DFT results

With LDA + Kubo-Greenwood on PBEsol geometries, we obtain for antisite mixing between the sublattices of Ni₃Al (Pm-3m) (order parameter η = 0.00 (η = 1 ordered, η = 0 random), parallel initial spins, ions fixed, isotropic average, Mott two-current model (channel conductivities added)) (remark: not checked against measurements; spin mixing could raise it; any ferromagnetism of this host is weak, and may not be real) a residual resistivity of 49.8 μΩ cm.
Calculations on a Li–N defect pair (Liᵢ–N_O) in monoclinic HfO₂ (P2₁/c) (charge +1, spin 1/2, on the O site with 3 Hf at a mean 2.08 Å, about C1 symmetry, nucleus: O with 3 Hf at 2.07 to 2.15 Å and 1 Li at 2.27 Å, 2.67 Å from the atom with the most spin) with DD-PBE0 on HSE06 geometries (remark: this charge is never the stable one) yield an isotropic ¹⁷O hyperfine coupling a of -14.1 MHz, an axial ¹⁷O hyperfine coupling b (A∥ = a + 2b) of -6.64 MHz, a quadrupole coupling eQVzz/h of ¹⁷O of -1.24 MHz and a net spin on the atom (in its Voronoi cell) of 0.039 electrons.
With PBE0-D3(BJ)//ωB97X-D3(BJ), we obtain for the gas-phase dissociative ionization e⁻ + NbF4(OiPr) → NbF4 + OiPr⁺ (rearranged) + 2 e⁻ (remark: not checked against measurements) a thermochemical threshold energy at 0 K of 9.55 eV.
Calculations on gaseous SiH2ClSCH3 with ωB97X-D3(BJ) yield a dipole moment of 1.53 D.